Simulation summary

•Ga≡N3 defect near the Al2O3/Al0.25Ga0.75N(0001) interface, 0.9 Å into the Al0.25Ga0.75N from interface 1, the Ga face, (0001), of Al0.25Ga0.75N against Al2O3, total charge 0, reaction: Ga-H + NH3 → Ga-NH2 + H2 by HISS (remark: one path at one site in one model; an end point may not be fully relaxed; the path dips below its start; not checked against measurements) => reactant-state energy measured from the neutral passivated site and a gas-phase NH3 molecule at infinite separation 1.37 eV
C dangling bond on a top-layer C_Si antisite back-bonded to three C atoms near the polar-face SiO2/4H-SiC interface (model 4), 0.9 Å into the 4H-SiC from interface 1, the Si face, (0001), of 4H-SiC against SiO2, total charge 0, reaction: C-H + NH3 → C-NH2 + H2 by r²SCAN+rVV10 (remark: one path at one site in one model; the bonds that change differ from those named; not checked against measurements) => reactant-state energy measured from the neutral passivated site and a gas-phase NH3 molecule at infinite separation 0.00 eV, energy of the activated complex (ref. charge-neutral passivated site alone and free NH3) 3.79 eV, relative energy of the final state (zero = neutral passivated site alone + NH3 gas) 0.89 eV